Calculated properties

Within non-spin-polarized r²SCAN+rVV10//rev-vdW-DF2, CH₂(ads) → CH(ads) + H(ads) on Al₃Ti(110) (remark: the same calculation in rev-vdW-DF2 missed its lab check; these minima needn't be the lowest) is found to have a ΔE‡_fwd relative to the local minimum adjoining the TS on the reactant side of 0.684 eV and a reverse activation barrier from the local minimum immediately after the transition state of 0.307 eV.

Within non-spin-polarized r²SCAN+rVV10//rev-vdW-DF2 in VASP, *CH₃O → *HCHO + *H over Mo(111) (remark: the same calculation in rev-vdW-DF2 missed its lab check; these minima needn't be the lowest) is found to have a ΔE‡_fwd relative to the local minimum adjoining the TS on the reactant side of 0.670 eV and a reverse activation barrier from the local minimum immediately after the transition state of 0.774 eV.

*CH₂C(C)O → *CHC(C)O + *H over Rh(211) was studied in non-spin-polarized r²SCAN+rVV10//rev-vdW-DF2 in VASP (remark: the same calculation in rev-vdW-DF2 missed its lab check; these minima needn't be the lowest), where its ΔE‡_fwd relative to the local minimum adjoining the TS on the reactant side equals 0.262 eV and its reverse activation barrier from the local minimum immediately after the transition state equals 0.685 eV.

the reaction CH2C(CH2)CHO* + O* → CH2C(CH2)CO* + OH* on Ru(0001) was studied in non-spin-polarized r²SCAN+rVV10//rev-vdW-DF2 (remark: the same calculation in rev-vdW-DF2 missed its lab check; these minima needn't be the lowest), where its ΔE‡_fwd relative to the local minimum adjoining the TS on the reactant side equals 1.222 eV and its reverse activation barrier from the local minimum immediately after the transition state equals 0.996 eV.

Within non-spin-polarized r²SCAN+rVV10//rev-vdW-DF2, the reaction MoO(OH)Br2* → MoO2Br2* + H* on β-Mo2N(001) (remark: the same calculation in rev-vdW-DF2 missed its lab check; these minima needn't be the lowest) is found to have a ΔE‡_fwd relative to the local minimum adjoining the TS on the reactant side of 0.942 eV and a reverse activation barrier from the local minimum immediately after the transition state of 0.732 eV.

the reaction NH3* + Cl* → NH2* + HCl* on TiSi(210) was studied in non-spin-polarized r²SCAN+rVV10//rev-vdW-DF2 (remark: the same calculation in rev-vdW-DF2 missed its lab check; these minima needn't be the lowest), where its ΔE‡_fwd relative to the local minimum adjoining the TS on the reactant side equals 1.994 eV and its reverse activation barrier from the local minimum immediately after the transition state equals 0.027 eV.

decomposition of adsorbed CHCCH to adsorbed CHC and adsorbed CH on the W(110) surface was studied in non-spin-polarized r²SCAN+rVV10//rev-vdW-DF2 (remark: the same calculation in rev-vdW-DF2 missed its lab check; these minima needn't be the lowest), where its ΔE‡_fwd relative to the local minimum adjoining the TS on the reactant side equals 0.360 eV and its reverse activation barrier from the local minimum immediately after the transition state equals 1.042 eV.

Within non-spin-polarized r²SCAN+rVV10//rev-vdW-DF2, the reaction Al(CH3)I* → AlI* + CH3* on γ-TiAl(110) (remark: the same calculation in rev-vdW-DF2 missed its lab check; these minima needn't be the lowest) is found to have a ΔE‡_fwd relative to the local minimum adjoining the TS on the reactant side of 0.410 eV and a reverse activation barrier from the local minimum immediately after the transition state of 0.043 eV.